Simulation summary

Formula	Space group	Case	Functional	Total magnetic moment per atom [μB/atom]
SSiU	#129	+0.8% biaxial strain in the (001) plane	LDA (VWN)	0.52
AgCu₂F₄	#111	at 1 GPa	PBEsol+D3(BJ)	0.14